Simulation summary

Calculations on AgAuCF₆ (space group P2₁, monoclinic) with r2SCAN+rVV10 yield a formation enthalpy of -1.54 eV per atom.
With r2SCAN meta-GGA, we obtain for copper indium telluride (Cu₅InTe₄) (space group P1, triclinic) a formation enthalpy of -0.13 eV per atom.
With r2SCAN meta-GGA, we obtain for Li₂Be₄SiP₂ (space group I4/mmm, tetragonal) a formation enthalpy of -0.35 eV per atom.
With r2SCAN meta-GGA, we obtain for AlGe₃MoN₅ (space group P1, triclinic) a formation enthalpy of -0.52 eV per atom.
Calculations on nickel ruthenium tantalum telluride (Ni₄RuTa₃Te₄) (space group P2/m, monoclinic) with r2SCAN+rVV10 yield a formation enthalpy of -0.36 eV per atom.
With r2SCAN+U, we obtain for CoGa2O5 (space group C2/m) a formation enthalpy of -1.69 eV per atom.
Calculations on CsMg(BF4)3 (space group R-3c) with r2SCAN meta-GGA yield a formation enthalpy of -3.28 eV per atom.
Calculations on Bi14Fe12MoO42 (space group C2) with r2SCAN+rVV10 yield a formation enthalpy of -1.51 eV per atom.